DFT results

[SG4] Sc4Rh2PtGa [R-3m], Al substituting for Ga, 1 in 4: density of states N(E) averaged over approximately E_F ± 0.4 eV = 0.578 states/eV per atom
[DFT (LDA)] 6R-TaSe2 [R3m], As at the Ta position (site 2 of 2), 1/8 substitution: density of states N(E) averaged over approximately E_F ± 0.4 eV = 0.404 states/eV per atom
[hybrid DFT (HSE06)] NiCu6Al [P4/mmm]: density of states N(E) averaged over approximately E_F ± 0.4 eV = 0.279 states/eV per atom
[DFT (LDA)] Mg2Ni3As [R-3m], neutral As-on-Ni antisite, supercell of 24 atoms: density of states N(E) averaged over approximately E_F ± 0.4 eV = 0.471 states/eV per atom
[r2SCAN+SOC] A15 V3Pd [Pm-3n], Si at the vanadium position, 1/24 substitution: density of states N(E) averaged over approximately E_F ± 0.4 eV = 1.152 states/eV per atom
[DFT (r2SCAN)] CoPdNi2Si4 [Pm], Pt substituting for Ni (6-fold site), 12.5% Pt: density of states N(E) averaged over approximately E_F ± 0.4 eV = 0.263 states/eV per atom
[DFT-PBEsol] Ti3TaCo8 [R3m]: density of states N(E) averaged over approximately E_F ± 0.4 eV = 1.400 states/eV per atom, spin polarization ratio near the Fermi energy = -3.87 %, highest spin moment of any atom = 0.163 μ_B
[rVV10] hexagonal Ti3Sn, Cd at the Sn position, 1/6 substitution: density of states N(E) averaged over approximately E_F ± 0.4 eV = 1.238 states/eV per atom
[DFT-PBEsol] YWO4 [C2/c]: density of states N(E) averaged over approximately E_F ± 0.4 eV = 0.459 states/eV per atom
[r2SCAN+SOC] Ti2CN [P3m1], Mo substituting for Ti (site 1 of 6), 1 in 24: density of states N(E) averaged over approximately E_F ± 0.4 eV = 0.331 states/eV per atom
[DFT-PBEsol] MgZrAuAg [F-43m], neutral Zr-on-Mg antisite, 32-atom cell: density of states N(E) averaged over approximately E_F ± 0.4 eV = 0.603 states/eV per atom
[DFT-PBEsol] V15W [Cmmm], Ti at the vanadium position (site 4 of 7), dopant: Ti, 6.67%: density of states N(E) averaged over approximately E_F ± 0.4 eV = 1.593 states/eV per atom
[r2SCAN+SOC] Y3Au7Ga4 [P-1], neutral Y vacancy (site 1 of 2), 28-atom cell: density of states N(E) averaged over approximately E_F ± 0.4 eV = 0.428 states/eV per atom
[OFR2] Hf2ZrIrN [Cmcm], Pb at the Ir position, 1/6 substitution: density of states N(E) averaged over approximately E_F ± 0.4 eV = 0.552 states/eV per atom
[HISS] AuSn3 [C2]: density of states N(E) averaged over approximately E_F ± 0.4 eV = 0.369 states/eV per atom
[HISS] YIrZn [P31m], neutral native Y interstitial, supercell of 27 atoms (remark: doubtful: a label or description may not fit the structure that was computed): density of states N(E) averaged over approximately E_F ± 0.4 eV = 0.426 states/eV per atom
[DFT (r2SCAN)] RuIrNi2Al4 [R-3m], neutral Ir vacancy defect, supercell of 32 atoms: density of states N(E) averaged over approximately E_F ± 0.4 eV = 0.386 states/eV per atom
[vdW-DF-C09] ZrNi4Ag [F-43m]: density of states N(E) averaged over approximately E_F ± 0.4 eV = 0.778 states/eV per atom
[AM05] SrNiSn2Ge [I4mm], neutral Ni-on-Ge antisite, supercell of 25 atoms: density of states N(E) averaged over approximately E_F ± 0.4 eV = 0.436 states/eV per atom
[DFT (r2SCAN)] Mo4Pt3Ag [Cmm2]: density of states N(E) averaged over approximately E_F ± 0.4 eV = 0.634 states/eV per atom
[DFT-PBEsol] Ta7In [Cmmm]: density of states N(E) averaged over approximately E_F ± 0.4 eV = 0.827 states/eV per atom, G_Hill = 70.64 GPa, aggregate Young's modulus Y (VRH) = 188.2 GPa, Poisson's ratio (Voigt–Reuss–Hill average) = 0.332
[DFT (r2SCAN)] Ta4V3 [P6/mmm], neutral Ta-on-vanadium antisite, supercell of 28 atoms: density of states N(E) averaged over approximately E_F ± 0.4 eV = 0.933 states/eV per atom
[DFT-PBEsol] SrAu2ZnGa [I-4m2], In substituting for Ga, 1 in 5: density of states N(E) averaged over approximately E_F ± 0.4 eV = 0.463 states/eV per atom
[DFT (r2SCAN)] ZrMo2ReS8 [Pmm2]: density of states N(E) averaged over approximately E_F ± 0.4 eV = 0.387 states/eV per atom
[hybrid DFT (HSE06)] SrFe2PAs [I4mm]: density of states N(E) averaged over approximately E_F ± 0.4 eV = 0.299 states/eV per atom
[DFT-PBEsol] LaPd4AlIn [I-4m2]: density of states N(E) averaged over approximately E_F ± 0.4 eV = 0.435 states/eV per atom, ΔH_mix relative to LaPd4In2 (I4/mmm) and LaPd4Al2 (I4/mmm) = 12.16 meV per atom
[optB88-vdW] Pd2AsSe [P21/c], neutral As vacancy defect, supercell of 32 atoms: density of states N(E) averaged over approximately E_F ± 0.4 eV = 0.478 states/eV per atom
[DFT-PBEsol] WC-type ZrSe [P-6m2]: density of states N(E) averaged over approximately E_F ± 0.4 eV = 0.196 states/eV per atom
[DFT-PBEsol] Ni7Au2 [P-31m], neutral Ni-on-Au antisite, supercell of 27 atoms: density of states N(E) averaged over approximately E_F ± 0.4 eV = 1.522 states/eV per atom, spin polarization ratio near the Fermi energy = -65.04 %, net spin magnetisation per cell = 13.23 μ_B, highest spin moment of any atom = 0.690 μ_B
[rVV10] HfVS4 [P-3m1], In substituting for V, 1 in 6: density of states N(E) averaged over approximately E_F ± 0.4 eV = 0.377 states/eV per atom, spin polarization ratio near the Fermi energy = 76.73 %, net spin magnetisation per cell = 4.075 μ_B, highest spin moment of any atom = 1.217 μ_B
[BLYP] PtSn4 [Ccce] (remark: doubtful): density of states N(E) averaged over approximately E_F ± 0.4 eV = 0.407 states/eV per atom
[r2SCAN+D3(BJ)] Sr3Ag2Ga7 [C2/m]: density of states N(E) averaged over approximately E_F ± 0.4 eV = 0.353 states/eV per atom